Simulation summary

Formula & Space group & System & Theory & Calculated smallest direct gap [eV] \\
\hline
wolframite-type gallium tantalate & - & ε_[100] = -0.5%, uniaxial & LDA & 3.585 \\
BaSrCdAs2 & Cmc21 & -3% biaxial strain in the (001) plane, other dimensions held & TASK & 1.687 \\